{"compound": "TiO2 in the rutile structure with Sc on 1 of the Ti sites and Li on 1 of the interstitial sites in 16 formula units", "system": "lowest-energy configuration found, zero stress, space group P1", "method": "r2SCAN+rVV10", "remark": "not checked against measurements; the rutile cell can't hold a distortion that may lower it", "proportion of the valence band edge derived from oxygen states": 0.97, "Ti character of the CBM": 0.94, "O character of the CBM": 0.05}
{"compound": "TaCl5 adsorbed on bare bixbyite In2O3(111)", "system": "coverage 0.56 per nm², intact", "method": "HSE06-D3//r2SCAN+rVV10", "remark": "not checked against measurements; partly dissociated, with a bond stretched by over 18%; at best metastable, as a reacted form is lower in r2SCAN+rVV10", "E_ads (negative for stable adsorption) [eV]": -3.29}
{"compound": "bare Ge(100), with buckled dimers (p(2×2))", "system": "Ti atom (in Cl3Ti; bonded to 3 Cl, and to 2 Ge of the surface) of the adsorbed product of the step TiCl4 → TiCl3* + Cl*, coverage 0.78 per nm²", "method": "r2SCAN+rVV10", "remark": "the product may have lower forms", "min. Ti-Cl bond distance [angstrom]": 2.17, "longest Ti–Cl bond length [angstrom]": 2.36, "shortest adsorbate–surface Ti–Ge distance [angstrom]": 2.50, "distance from Ti to the farthest surface Ge atom bonded to it [angstrom]": 3.00, "height above the topmost non-hydrogen atom of the adsorbate-free surface [angstrom]": 1.2}
{"compound": "Ag on Mo's site in free-standing monolayer 2H-MoTe2", "method": "HSE06", "thermodynamically stable charge state with the Fermi level at mid-gap [e]": 0.00, "highest accessible stable charge state q [e]": 1, "lower end of the range of stable charges [e]": -1}
{"compound": "(2×2)-O/Ru(0001) (0.25 ML, hcp hollow)", "system": "surface Ru atom (bonded to H and 9 Ru; 1.2 Å below the adsorbate-free surface's top heavy atom; one of 3 alike) beside intact adsorbed Hf(NEt2)4, surface concentration Γ = 0.57 nm⁻²", "method": "PBEsol ΔSCF on r2SCAN+rVV10 geometries", "remark": "its lab check passed, but had no case like this", "BE(Ru 3d5/2) relative to the Fermi edge with single-line experimental calibration [eV]": 279.62, "Ru 3d5/2 binding energy shift relative to the substrate peak [eV]": -0.37}
{"compound": "hydroxylated α-Al2O3(0001) with a bridging OH density of 15.3 nm⁻²", "system": "band of the Al-O stretch of OH bonded to two Al and Hf (mixed with the Hf-O stretch of OH bonded to Hf; one mode per cell) at the reacting site after the step O-HfCl3* + H2O → O-HfCl2(OH)* + HCl (earlier: HfCl4 binds at O-H and loses Cl as HCl), cell area 1.4 nm²", "method": "rev-vdW-DF2", "remark": "such values missed their lab check in r2SCAN+rVV10; the product may have lower forms; less sure, as it couples to atoms that were held", "harmonic vibrational frequency [1/cm]": 636}
{"compound": "adsorbate-free Pt (111) facet", "system": "surface Pt atom (bonded to 9 Pt, and to Si of the adsorbate; 0.1 Å above the adsorbate-free surface's top heavy atom; one of 2 alike) beside reacted SiH2I2 (split into SiH (on Pt), H (on Pt) and 2 × I (on Pt)), surface concentration Γ = 0.94 nm⁻²", "method": "RPBE ΔSCF on r2SCAN+rVV10 geometries", "remark": "its lab check passed, but had no case like this; other products may be lower", "BE(Pt 4f7/2) relative to the Fermi edge with single-line experimental calibration [eV]": 71.32, "Pt 4f7/2 binding energy shift relative to the substrate peak [eV]": 0.26}
{"compound": "amorphous-phase HfF4", "system": "reaction Hf(NMe2)3* + F* + HNMe2(g) → Hf(NMe2)4* + HF(g) at a top Hf atom (originally bonded to 6 F), 1.39 nm² surface cell", "method": "RPBE//r2SCAN+rVV10", "remark": "not checked against measurements; a state may be metastable; one site of one small amorphous model", "reaction energy of the ligand's uptake [eV]": 0.78}
{"compound": "Co(Me-amd)2 adsorbed on Si-terminated CoSi2(111) precovered with 8.1 H per nm²", "system": "1.49 nm² cell, Me-amd: N,N'-dimethylacetamidinate", "method": "rev-vdW-DF2", "remark": "it may split as it lands; the layer has a lower arrangement that the search missed", "minimum bond length from adsorbed-species cobalt to surface silicon [angstrom]": 2.13, "shortest Co(adsorbate)–Co(surface) bond length [angstrom]": 2.58, "minimum bond length from adsorbed-species nitrogen to surface silicon [angstrom]": 1.85, "maximum C–N bond distance in the adsorbate [angstrom]": 1.46, "r(C–C) within the adsorbate [angstrom]": 1.50, "maximum Co–N bond distance in the adsorbate [angstrom]": 1.98}
{"compound": "cubic BN", "space_group": "F-43m", "system": "Cr substitutional on B, net magnetization 3 μB (q = 0), 4 μB (q = -1)", "method": "HISS", "generalized coordinate change ΔQ, charge states 0/-1 [amu^½ Å]": 0.96, "largest single-atom relaxation between charge states 0 and -1 [angstrom]": 0.10}
{"compound": "hydroxylated monoclinic HfO2 (-111) with terminal and bridging OH densities of 2.3 and 2.3 nm⁻² respectively", "system": "reaction O-H* + BH3 → O-BH2* + H2 (first ligand exchange), 1.31 nm² supercell", "method": "transition-state theory on RPBE//r2SCAN+rVV10", "remark": "r2SCAN+rVV10 missed its lab check on barriers; other bonds change too", "base-10 logarithm of the forward reaction rate constant (s⁻¹) from the adsorbed complex at 100 °C": 7.9, "base-10 logarithm of the forward reaction rate constant (s⁻¹) from the adsorbed complex at 200 °C": 9.2, "base-10 logarithm of the forward reaction rate constant (s⁻¹) from the adsorbed complex at 300 °C": 10.0, "base-10 logarithm of the forward reaction rate constant (s⁻¹) from the adsorbed complex at 400 °C": 10.6}
{"compound": "the aqueous cleavage of the Si-O bond of Si(OSiH3)F2-OSiH3 (a cluster model of SiO2) by acid hydrolysis with H3O⁺", "system": "1 further explicit water, etchant at 1 mol/L, associative path", "method": "DLPNO-CCSD(T)/CBS//B3LYP-D4 plus ωB97M-V/SMD solvation", "remark": "this method missed its lab check; with so few waters the barrier may be far off", "Gibbs free energy barrier at 25 °C (largest rise from the reactants or any preceding minimum) [kJ/mol]": 111.1, "log₁₀(k_TST/s⁻¹) per bond (25 °C, [etchant] = 1 M)": -6.7}